Calculated properties

When a (401)-oriented monoclinic Cu5Ga5O10N2 surface [P2/m] is calculated with r2SCAN+U+rVV10 (remark: may be polar), the surface energy is 1.2 J/m².